Calculated properties

Formula & Symmetry & System & Functional & Change in cell volume induced by one extra sodium atom [Å³] & Δμ$_{tot}$ of the cell upon incorporation of a single Na atom [μ_B] \\
\hline
BaPbF6 & R-3 & interstitial Na & DFT (r2SCAN) & 48.4 & 0.00 \\